Within r²SCAN ΔSCF on HSE06 geometries, a Si atom (bonded to 3 C at 1.89 to 1.97 Å and 1 Si at 2.59 Å; 1.9 Å from the defect's centre; 1.9 Å into the 4H-SiC from the interface) at a C vacancy (charge -2; 3.7 Å into the 4H-SiC from the interface) in a stack of SiO2-covered 4H-SiC(1-100) (remark: atoms' shifts narrowly missed their lab check; one small model of the interface; the frozen core made Si's shifts 12% too large in test molecules) is found to have a Si 2p XPS peak shift toward higher binding energy relative to the mean line inside defect-free 4H-SiC of -1.93 eV.
A Si atom (bonded to 3 Si at 2.36 to 2.49 Å; 2.1 Å from the defect's centre; 8.6 Å into the Si from the interface) at a Si vacancy (charge 0; 7.6 Å into the Si from the interface) in a stack of SiO2/Si(001) at 1.5% biaxial tensile strain was studied in PBEsol ΔSCF on HSE06 geometries (remark: atoms' shifts narrowly missed their lab check; one small model of the interface; the frozen core made Si's shifts 12% too large in test molecules), where its ΔE_B(Si 2p) relative to the same atom in the defect-free system equals -0.04 eV, its Si 2p binding-energy shift excluding final-state screening, vs. the same atom with no defect equals 0.43 eV and its final-state component of the Si 2p CLS vs. the same atom in the defect-free cell equals -0.47 eV.
A Si atom (bonded to 1 O at 1.64 Å and 3 Si at 2.36 to 2.48 Å; 2.5 Å from the defect's centre; 1.1 Å into the Si from the interface) at a regular Si-Si bond with added F (charge -1; 1.0 Å into the Si from the interface) in a stack of Si4O5N2 on Si(001) was studied in PBEsol ΔSCF on HSE06 geometries (remark: atoms' shifts narrowly missed their lab check; one small model of the interface; atoms move off their sites; a bond of the stack has broken; the frozen core made Si's shifts 12% too large in test molecules), where its Si 2p core-level shift relative to the mean binding energy inside defect-free Si equals 0.47 eV, its Si 2p binding energy shift due to initial-state effects, relative to the line averaged over the silicon interior before the defect is introduced equals 0.20 eV and its Si 2p XPS shift, screening part (ref. average peak position inside defect-free silicon) equals 0.27 eV.
Within HSE06 ΔSCF on r²SCAN geometries, Zr-site Si complexed with Zr-site Al (SiZr–AlZr) in baddeleyite (ZrO2) (charge -1, atom: Si with 4 O at 1.65 to 1.67 Å, part of the defect) (remark: such values missed their lab check; the frozen core may make Si's shifts 10 to 20% too large) is found to have a Si 2p core-level shift with respect to Si_Zr in the 0 charge state of -0.69 eV.
Within HSE06 ΔSCF, a Si atom (bonded to 1 F at 1.60 Å, 1 O at 1.63 Å and 2 Si at 2.33 Å; bonded to the added F; 0.6 Å into the Si from the Si/SiO2 interface at the channel's upper face) at a Si dangling bond (backed by two Si and one O) with added F (charge 0; 0.1 Å into the amorphous SiO2 from the Si/SiO2 interface at the channel's upper face) in a stack of model 2 HfO2/SiO2/Si(001) heterostructure (remark: atoms' shifts narrowly missed their lab check; one small model of the interface; the frozen core made Si's shifts 12% too large in test molecules) is found to have a Si 2p core-level shift relative to the mean binding energy inside defect-free Si of 1.99 eV.
Within HSE06 ΔSCF, a Si atom (bonded to 2 Si at 2.33 to 2.35 Å and 2 Ge at 2.39 to 2.42 Å; 3.9 Å from the defect's centre; 4.8 Å into the Si0.5Ge0.5 from the interface) at a Si vacancy (charge 0; 7.7 Å into the Si0.5Ge0.5 from the interface) in a stack of Si0.5Ge0.5 biaxially strained to match the underlying Si(001) substrate (remark: atoms' shifts narrowly missed their lab check; one small model of the interface; the frozen core made Si's shifts 12% too large in test molecules) is found to have a Si 2p binding energy shift referenced to the average in the interior of defect-free Si0.5Ge0.5 of -0.14 eV.
Hf-site vanadium in zircon-type HfSiO4 (charge +1, atom: Si with 4 O at 1.62 to 1.66 Å, 3.5 Å from the defect) was studied in HSE06 ΔSCF on r²SCAN geometries (remark: such values missed their lab check; the frozen core may make Si's shifts 10 to 20% too large), where its Si 2p core-level shift relative to the perfect crystal equals 0.41 eV.